Compound	Space group	System	Functional	Remark	Result
Nb3NiS6	P6_322	-	r²SCAN	-	N(E) within ~0.4 eV of E_F 0.407 states/eV per atom; spin polarization around the Fermi energy 11.17 %; maximum atom-resolved spin moment 1.194 Bohr magnetons
Ca2Mg4Zn	R-3m	(0001) surface, 7.4 Å film	LDA	doubtful	N(E) within ~0.2 eV of E_F 0.554 states/eV per atom
CaLa2Pt2PdSn3	Amm2	-	r²SCAN	-	formation enthalpy -1.05 eV atom⁻¹
ZnCd5S5Se	P2	-	r²SCAN	-	computed band gap 1.54 eV
Ga2Al3P3Sb2	Imm2	(100) slab, film thickness 8.1 Å	GGA-PBEsol	-	E_vac − E_VBM 5.25 eV
Sr3Ca4	I4/mmm	-	r²SCAN	-	computed band gap 0.00 eV
PbSnSTe	P-1	neutral sulfur-on-tin antisite defect (S(Sn)), calculated in a cell of 32 atoms	HSE	-	computed max. energy gap near E_F 0.567 eV; computed electronic gap between occupied and empty levels 0.567 eV
TiAu9	C2/m	(010) slab, film thickness 8.0 Å	r²SCAN	-	E_vac − E_F 4.94 eV
CaBiSbO4	C2/m	-	r²SCAN	-	atomic volume 16.8 A^3/atom
Sc3RhGaAl2SnGe	Pm	-	SevenNet-0 (machine-learned potential)	-	formation enthalpy -0.77 eV atom⁻¹
LaYNi4Ga2	P-6m2	Zn substituting for Ni (next to 3 Ga, 1 La, 3 Ni and 3 Y), 1 in 16	GGA-PBEsol	-	ΔE_sub 0.28 eV
LaCuP	Cmcm	-	PET-OMat-S (machine-learned potential)	-	atomic volume 20.1 A^3/atom